Computed values

According to PBE0-D3(BJ)//ωB97X-D3(BJ), the process SO₂F₂(g) + e⁻ → SOF₂(g) + O⁺(g) + 2e⁻ (remark: not checked against measurements) has a thermodynamic threshold (T = 0 K) of 18.00 eV. At the r2SCAN+rVV10 with PBEsol's Born charges and ε∞ level, perovskite SrTiO3 with 3 Ca for Sr in 8 formula units (one quasi-random cell, stress-free, space group Pm, pseudocubic axes a ≤ b ≤ c, single domain at 0 K and fixed strain) (remark: this method missed its lab check; the perovskite cell's tilts and polarity may come from its cation order; a very soft mode makes the permittivity uncertain along one axis; the cell is polar, so this may be a frozen ferroelectric's response; omits the quantum motion that keeps real SrTiO3 non-polar) shows an isotropic average of the static dielectric tensor of 262, a static dielectric constant along a of 485, a static dielectric constant along b of 194 and a static permittivity εc of 107. At the LAK on r2SCAN+rVV10 geometries level, 2H-MoSe2 (P63/mmc) with Br on 1.56% of the Se sites (5.0×10²⁰ cm⁻³) (bulk layered crystal, periodic array of neutral dopants, at the undoped r2SCAN+rVV10 lattice, no spin-orbit coupling) (remark: the same calculation in HSE06 missed its lab check) shows a calculated band-gap change ΔEg for jellium electron doping of the pure host to the same carrier concentration of 0.001 eV. According to one-shot HSE06 on r2SCAN+rVV10 orbitals and geometries, a free-standing (001) slab of monoclinic (P21/c) ZrO₂ with 2 cation layers (pristine surface) (remark: not checked against measurements; it may have no barrier to the lower form; only metastable; the k-mesh can miss a band edge) has a mean electron affinity χ of the two faces, referenced to the bulk conduction band minimum of 2.65 eV. According to r2SCAN+rVV10, Zr-substituted wurtzite AlN (cation-site fraction 6.25%) with compensating cation vacancies (cation-site fraction 2.08%) ((0001) monodomain film, in-plane biaxial strain +3%, a single quasi-random Al₄₄Zr₃N₄₈ configuration) (remark: not checked against measurements) has an e33 of 2.76 C/m², an e31 of -0.47 C/m², an e15 of -0.09 C/m² and a piezoelectric stress constant e31,f of a clamped thin film of -1.77 C/m². At the rev-vdW-DF2 level, γ-Zn₁₁Ni₂ (remark: not checked against measurements) shows a harmonic formation enthalpy at 298 K of -0.149 eV per atom. At the RPBE on rescaled rev-vdW-DF2 geometries level, C in-diffusion at Si-terminated IrSi(011) (axes b < a < c, 1.3 C atoms/nm², from its most stable site up to 2.15 Å deep to that 2.15 to 4.3 Å deep) (remark: not checked against measurements; a whole plane shifted sideways, so it may depend on the slab's size) shows an overall barrier height excluding zero-point energy of 1.41 eV. According to a collision-limit estimate on CCSD(T)//PBE0-D3(BJ), the gas-phase reaction BH2(OtBu) → BH(OtBu) + H (remark: not checked against measurements) has a log10 of an upper bound on the high-pressure rate constant in s⁻¹ at 200 °C of -30.7, a log10 of an upper bound on the high-pressure rate constant in s⁻¹ at 300 °C of -22.4 and a log10 of an upper bound on the high-pressure rate constant in s⁻¹ at 400 °C of -16.5. According to DFT (r2SCAN), the Na_Hf defect in monoclinic hafnium(IV) oxide (P2₁/c, monoclinic) (net spin moment: 0 μB for charge -1, 1 μB for charge -2) (remark: one charge is never the lowest (negative U); one vibration describes it poorly; from an extrapolated curve; such barriers missed their lab check, and real ones can be far lower) has a height of the crossing point above the initial-state minimum in the configuration coordinate diagram, electron capture at q = -1 of 0.04 eV. According to rev-vdW-DF2, H loss from SiHCl₃* to give SiCl₃* and H* on the Si-terminated (210) facet of HfSi (axis convention b < c < a) (remark: it probably has a faster way to split) has a breaking Si-H bond distance at the TS of 1.78 Å, a modulus of the imaginary harmonic frequency of the transition structure on a rigid slab of 54 cm⁻¹, a Bader charge on the adsorbate in the transition state (net) of -1.05 e and a ZPVE correction to the forward barrier height of -0.04 eV. At the rev-vdW-DF2 level, the surface reaction CHOH_ads → HCO_ads + H_ads on single-crystal Ni(111) (remark: this method missed its lab check) shows an activation energy from the adsorbed reactant of 0.73 eV. At the r2SCAN-D4//ωB97X-D3(BJ) level, the reactant complex of the gas-phase reaction Al(CH3CH(CH3)O)(CH3)2 + cyclo[NHSiH2NHSiH2] → Al(cyclo[NSiH2NHSiH2])(CH3)2 + CH3CH(CH3)OH (singlet; second reactant: a molecular model of a silazane ring of two Si; surface modeled: silicon nitride) (remark: not checked against measurements; a structure keeps a stray imaginary mode) shows a ΔH_298 with respect to the isolated reactants of -93.4 kJ mol⁻¹. At the r2SCAN with HSE06 band edges level, the Sr_La defect in hexagonal lanthanum sesquioxide (P3̄m1, trigonal) (remark: this method missed its lab check) shows a maximum stable charge state, q_max of 1 e and a lowest stable charge state q of -1 e. At the LAK on r2SCAN geometries level, a Zn atom (bonded to 4 O at 1.93 to 2.06 Å) in a-InZnO (In:Zn = 1:3) (pristine, quenched model 2) (remark: such values missed their lab check; a learned potential made the glass) shows a ⁶⁷Zn quadrupolar coupling constant C_Q of 12.9 MHz. At the RPBE//rev-vdW-DF2 level, the reaction Mo(N(CH3)2)2N* + H* → Mo(N(CH3)2)N* + HN(CH3)2* on Mo/N-terminated β-Mo2N(001) (remark: the saddle is only one stage's, and another may be higher; DFT didn't follow the whole path) shows a transition-state energy relative to the separately adsorbed reactants of 1.50 eV. At the hybrid DFT (HSE06) level, a Hᵢ-Sn_Si pair in c-elemental silicon (charge 0, spin 1/2, about C3v symmetry, nucleus: Si with 4 Si at 2.35 to 2.36 Å, 6.02 Å from the atom with the most spin, mean of 3 alike) (remark: this charge is never the stable one; sensitive to the k-mesh; rough, as it's sensitive to the k-mesh; the isotropic part lacks core polarization) shows a ²⁹Si principal hyperfine coupling constant (smallest in magnitude) of -5.22 MHz, a ²⁹Si hyperfine parameter A2 (principal values ordered by magnitude) of -5.64 MHz and a largest-magnitude principal value of the ²⁹Si hyperfine tensor of -10.1 MHz.